Calculated properties

According to harmonic transition-state theory on r2SCAN+rVV10//rev-vdW-DF2, the reaction Ru(chd)(CO)3* → Ru(cyclo[CH2CHCHCHCHCH])(CO)3* + H* on Ru(10-15) (chd: 1,3-cyclohexadiene) (remark: the same calculation in rev-vdW-DF2 missed its lab check on barriers; an adsorbate's ring lies on the surface, and has nearly left its metal; the barrier may be far too high, as the path may not begin at the reactant's lowest pose; it probably has a faster way to split) has a lg(k_rev/s⁻¹) at 300 °C, site-normalised, unit coverages of -6.1.

According to harmonic transition-state theory on r2SCAN+rVV10//rev-vdW-DF2, the surface reaction H2(ads) → 2 H(ads) on Rh(211) with 2.2 preadsorbed EtCp ligands per nm² (simulation cell of 1.78 nm² in the surface plane) (remark: the same calculation in rev-vdW-DF2 missed its lab check on clean surfaces' barriers; the layer rearranges into a higher form than its reference, and a lower one may exist; the search may have missed a lower arrangement of the layer; the slab's lower magnetic state isn't used) has a lg(k_rev/s⁻¹) at 300 °C, site-normalised, unit coverages of 5.0 and a log10 γ (reaction probability per gas-phase collision with the surface, no blocking by the layer, 300 °C) of -0.2.